Relaxed structures from a DFT study of MeOH adsorbed on bare Ge(111), with adatoms and rest atoms (2×2)

They can include metastable forms and reference structures, such as a clean host or a free molecule. Learned potentials proposed many of the starting structures, and made any amorphous part.

A slab (CGe75H16O), relaxed in r2SCAN+rVV10 with the first 36 atoms held:
93
Lattice="13.8561 0 0 -6.928 11.9997 0 0 0 27" pbc="T T F"
H 0.021 0.011 5.003
H 6.934 0.01 5
H 3.463 1.998 5.003
H 10.391 2.024 5.003
H 0.006 4.01 5
H 6.949 4.011 5.003
H 3.463 6.024 5.003
H 10.391 5.998 5.003
H 0.021 8.011 5.003
H 6.934 8.01 5
H -3.465 10.024 5.003
H 3.463 9.998 5.003
Ge 0 0 6.544
Ge 6.928 0 6.544
Ge 3.464 2 6.544
Ge 10.392 2 6.544
Ge 0 4 6.544
Ge 6.928 4 6.544
Ge -3.464 6 6.544
Ge 3.464 6 6.544
Ge 0 8 6.544
Ge 6.928 8 6.544
Ge -3.464 10 6.544
Ge 3.464 10 6.544
Ge 4.619 0 7.36
Ge 11.547 0 7.36
Ge 1.155 2 7.36
Ge 8.083 2 7.36
Ge -2.309 4 7.36
Ge 4.619 4 7.36
Ge 1.155 6 7.36
Ge 8.083 6 7.36
Ge -2.309 8 7.36
Ge 4.619 8 7.36
Ge -5.773 10 7.36
Ge 1.155 10 7.36
Ge 4.698 0.006 9.793
Ge 11.549 0.003 9.836
Ge 8.044 1.936 9.795
Ge 1.123 2.066 9.792
Ge -2.229 4.008 9.793
Ge 4.624 4.006 9.836
Ge 1.116 5.937 9.793
Ge 8.047 6.075 9.796
Ge -2.307 8.007 9.841
Ge 4.701 8.009 9.797
Ge 8.046 9.938 9.793
Ge 1.117 10.073 9.797
Ge 9.238 4.003 10.236
Ge 2.311 8.003 10.239
Ge -4.614 11.997 10.253
Ge 9.257 0.004 10.729
Ge 5.766 2.018 10.73
Ge 12.695 1.991 10.713
Ge 2.328 4.005 10.715
Ge -1.161 6.019 10.732
Ge 5.767 5.991 10.729
Ge -4.6 8.008 10.733
Ge -1.164 9.992 10.733
Ge 5.77 10.022 10.737
Ge 2.322 0.006 12.627
Ge 9.244 4.025 12.621
Ge 2.323 8.026 12.624
Ge 9.072 0.014 13.231
Ge 5.857 1.87 13.231
Ge -1.077 2.144 13.206
Ge 2.16 4.015 13.208
Ge -1.073 5.885 13.238
Ge 5.862 6.157 13.231
Ge 9.079 8.02 13.239
Ge 5.872 9.881 13.241
Ge -1.076 10.152 13.238
Ge 0.116 0.027 13.781
Ge 3.411 1.925 13.765
Ge 10.342 2.101 13.762
Ge 7.033 4.011 13.766
Ge 10.34 5.927 13.782
Ge 3.418 6.101 13.768
Ge 0.113 8.018 13.777
Ge 3.424 9.93 13.774
Ge -3.519 10.111 13.788
Ge 0.004 4.004 14.427
Ge 6.928 0.011 14.483
Ge 6.932 8.011 14.486
Ge 9.24 4.004 15.202
Ge 2.317 8.01 15.205
Ge 2.255 0.133 15.255
H 0.728 2.413 16.399
H 2.881 3.304 16.515
O 1.366 1.924 16.948
C 2.36 2.859 17.37
H 3.078 2.307 17.974
H 1.914 3.653 17.973

A slab (CGe75H16O), relaxed in r2SCAN+rVV10 with the first 36 atoms held:
93
Lattice="13.8561 0 0 -6.928 11.9997 0 0 0 27" pbc="T T F"
H 0.021 0.011 5.003
H 6.934 0.01 5
H 3.463 1.998 5.003
H 10.391 2.024 5.003
H 0.006 4.01 5
H 6.949 4.011 5.003
H 3.463 6.024 5.003
H 10.391 5.998 5.003
H 0.021 8.011 5.003
H 6.934 8.01 5
H -3.465 10.024 5.003
H 3.463 9.998 5.003
Ge 0 0 6.544
Ge 6.928 0 6.544
Ge 3.464 2 6.544
Ge 10.392 2 6.544
Ge 0 4 6.544
Ge 6.928 4 6.544
Ge -3.464 6 6.544
Ge 3.464 6 6.544
Ge 0 8 6.544
Ge 6.928 8 6.544
Ge -3.464 10 6.544
Ge 3.464 10 6.544
Ge 4.619 0 7.36
Ge 11.547 0 7.36
Ge 1.155 2 7.36
Ge 8.083 2 7.36
Ge -2.309 4 7.36
Ge 4.619 4 7.36
Ge 1.155 6 7.36
Ge 8.083 6 7.36
Ge -2.309 8 7.36
Ge 4.619 8 7.36
Ge -5.773 10 7.36
Ge 1.155 10 7.36
Ge 4.698 0.006 9.793
Ge 11.549 0.004 9.836
Ge 8.041 1.936 9.797
Ge 1.124 2.065 9.792
Ge -2.229 4.007 9.794
Ge 4.625 4.005 9.836
Ge 1.116 5.937 9.793
Ge 8.047 6.075 9.797
Ge -2.307 8.007 9.841
Ge 4.701 8.007 9.796
Ge 8.047 9.937 9.793
Ge 1.117 10.074 9.796
Ge 9.238 4.002 10.238
Ge 2.31 8.002 10.237
Ge -4.614 11.996 10.253
Ge 9.257 0.005 10.729
Ge 5.763 2.018 10.736
Ge 12.696 1.992 10.714
Ge 2.329 4.004 10.713
Ge -1.161 6.018 10.732
Ge 5.767 5.991 10.729
Ge -4.599 8.007 10.733
Ge -1.163 9.992 10.733
Ge 5.768 10.02 10.731
Ge 2.331 0.011 12.627
Ge 9.245 4.023 12.623
Ge 2.322 8.028 12.621
Ge 9.072 0.016 13.231
Ge 5.85 1.868 13.241
Ge -1.073 2.142 13.208
Ge 2.161 4.018 13.206
Ge -1.072 5.885 13.238
Ge 5.863 6.156 13.231
Ge 9.081 8.022 13.238
Ge 5.868 9.876 13.232
Ge -1.074 10.153 13.239
Ge 0.115 0.017 13.761
Ge 3.402 1.928 13.787
Ge 10.344 2.1 13.766
Ge 7.033 4.008 13.767
Ge 10.341 5.927 13.782
Ge 3.418 6.103 13.762
Ge 0.114 8.018 13.776
Ge 3.423 9.931 13.773
Ge -3.517 10.112 13.788
Ge 0.008 4.005 14.428
Ge 6.93 0.009 14.486
Ge 6.932 8.012 14.483
Ge 9.239 4.006 15.204
Ge 2.319 8.007 15.203
Ge 2.237 0.12 15.255
H 0.999 2.566 16.411
H 13.019 1.132 16.524
O 1.111 1.768 16.958
C -0.191 1.361 17.38
H -0.064 0.462 17.979
H -0.662 2.137 17.988

A slab (CGe75H16O), relaxed in r2SCAN+rVV10 with the first 36 atoms held:
93
Lattice="13.8561 0 0 -6.928 11.9997 0 0 0 27" pbc="T T F"
H 0.021 0.011 5.003
H 6.934 0.01 5
H 3.463 1.998 5.003
H 10.391 2.024 5.003
H 0.006 4.01 5
H 6.949 4.011 5.003
H 3.463 6.024 5.003
H 10.391 5.998 5.003
H 0.021 8.011 5.003
H 6.934 8.01 5
H -3.465 10.024 5.003
H 3.463 9.998 5.003
Ge 0 0 6.544
Ge 6.928 0 6.544
Ge 3.464 2 6.544
Ge 10.392 2 6.544
Ge 0 4 6.544
Ge 6.928 4 6.544
Ge -3.464 6 6.544
Ge 3.464 6 6.544
Ge 0 8 6.544
Ge 6.928 8 6.544
Ge -3.464 10 6.544
Ge 3.464 10 6.544
Ge 4.619 0 7.36
Ge 11.547 0 7.36
Ge 1.155 2 7.36
Ge 8.083 2 7.36
Ge -2.309 4 7.36
Ge 4.619 4 7.36
Ge 1.155 6 7.36
Ge 8.083 6 7.36
Ge -2.309 8 7.36
Ge 4.619 8 7.36
Ge -5.773 10 7.36
Ge 1.155 10 7.36
Ge 4.641 0.02 9.805
Ge 8.012 1.938 9.814
Ge 1.156 2.006 9.795
Ge -2.24 4.015 9.777
Ge 4.651 4.007 9.818
Ge 1.114 5.952 9.776
Ge 8.043 6.072 9.794
Ge -2.301 7.984 9.844
Ge 4.72 8.034 9.814
Ge 8.062 9.994 9.812
Ge 1.139 10.076 9.782
Ge 4.604 11.979 9.822
Ge 9.231 3.999 10.234
Ge 2.323 8.005 10.23
Ge -4.604 11.983 10.544
Ge 12.676 1.985 10.583
Ge 2.34 4.017 10.581
Ge -1.147 9.998 10.634
Ge 9.244 0.014 10.745
Ge 5.766 6 10.736
Ge -4.611 8.014 10.693
Ge 5.73 2.013 10.783
Ge -1.145 5.989 10.764
Ge 5.79 10.047 10.794
Ge 9.206 3.99 12.624
Ge 2.362 8.028 12.619
Ge 2.278 0.072 12.96
Ge -1.155 2.012 13.013
Ge 2.297 4.013 13.011
Ge -0.996 10.082 13.099
Ge 5.88 6.167 13.25
Ge 9.085 7.929 13.194
Ge 5.735 1.912 13.322
Ge -1.055 5.841 13.312
Ge 5.883 9.988 13.34
Ge 2.114 11.993 13.268
Ge -3.428 9.985 13.518
Ge 10.32 2.084 13.736
Ge 3.432 6.102 13.726
Ge 7.024 4.005 13.786
Ge 10.344 5.859 13.814
Ge 0.158 7.975 13.788
Ge 3.42 9.922 13.8
Ge 0.073 0.167 14.072
Ge 3.29 2.031 14.068
Ge 0.127 3.777 14.095
Ge -0.084 11.978 14.445
Ge 6.951 8.04 14.488
Ge 9.24 3.971 15.22
Ge 2.33 7.984 15.215
O -3.263 10.277 15.62
H -2.479 10.849 15.718
Ge 1.178 1.961 15.837
H -2.223 8.506 16.052
H -3.992 8.505 16.323
C -3.075 9.081 16.42
H -2.923 9.377 17.457

A slab (CGe75H16O), relaxed in r2SCAN+rVV10 with the first 36 atoms held:
93
Lattice="13.8561 0 0 -6.928 11.9997 0 0 0 27" pbc="T T F"
H 0.021 0.011 5.003
H 6.934 0.01 5
H 3.463 1.998 5.003
H 10.391 2.024 5.003
H 0.006 4.01 5
H 6.949 4.011 5.003
H 3.463 6.024 5.003
H 10.391 5.998 5.003
H 0.021 8.011 5.003
H 6.934 8.01 5
H -3.465 10.024 5.003
H 3.463 9.998 5.003
Ge 0 0 6.544
Ge 6.928 0 6.544
Ge 3.464 2 6.544
Ge 10.392 2 6.544
Ge 0 4 6.544
Ge 6.928 4 6.544
Ge -3.464 6 6.544
Ge 3.464 6 6.544
Ge 0 8 6.544
Ge 6.928 8 6.544
Ge -3.464 10 6.544
Ge 3.464 10 6.544
Ge 4.619 0 7.36
Ge 11.547 0 7.36
Ge 1.155 2 7.36
Ge 8.083 2 7.36
Ge -2.309 4 7.36
Ge 4.619 4 7.36
Ge 1.155 6 7.36
Ge 8.083 6 7.36
Ge -2.309 8 7.36
Ge 4.619 8 7.36
Ge -5.773 10 7.36
Ge 1.155 10 7.36
Ge 4.692 0.006 9.792
Ge 11.552 0.006 9.841
Ge 8.048 1.935 9.793
Ge 1.121 2.072 9.793
Ge -2.225 4.005 9.796
Ge 4.621 4.008 9.836
Ge 1.121 5.932 9.797
Ge 8.049 6.075 9.796
Ge -2.306 8.004 9.837
Ge 4.702 8.007 9.797
Ge 8.048 9.938 9.793
Ge 1.122 10.073 9.794
Ge 9.24 4.003 10.237
Ge 2.312 8.001 10.238
Ge 2.305 0.003 10.253
Ge 9.258 0.004 10.732
Ge 5.768 2.02 10.713
Ge 12.7 1.989 10.733
Ge 2.331 4 10.736
Ge -1.159 6.02 10.729
Ge 5.769 5.991 10.729
Ge -4.598 8.006 10.731
Ge -1.158 9.991 10.714
Ge 5.771 10.021 10.733
Ge 2.308 0.025 12.627
Ge 9.256 4.026 12.621
Ge 2.326 8.018 12.623
Ge 9.098 0.015 13.237
Ge 5.864 1.881 13.205
Ge -1.061 2.147 13.239
Ge 2.157 4.001 13.24
Ge -1.057 5.865 13.231
Ge 5.864 6.156 13.231
Ge 9.084 8.021 13.232
Ge 5.871 9.876 13.238
Ge -1.07 10.143 13.208
Ge 0.124 0.011 13.788
Ge 3.434 1.912 13.785
Ge 10.352 2.108 13.776
Ge 7.041 4.013 13.762
Ge 10.354 5.93 13.773
Ge 3.42 6.096 13.767
Ge 0.112 8.009 13.766
Ge 3.428 9.92 13.782
Ge -3.505 10.109 13.761
Ge 6.931 0.011 14.426
Ge 0.008 4.007 14.486
Ge 6.938 8.01 14.483
Ge 9.241 4.013 15.203
Ge 2.315 8.005 15.204
Ge 2.452 0 15.255
H 5.187 0.184 16.401
H -2.047 9.871 16.512
O -2.48 11.872 16.952
C -2.162 10.544 17.369
H -2.99 10.198 17.984
H -1.243 10.533 17.96
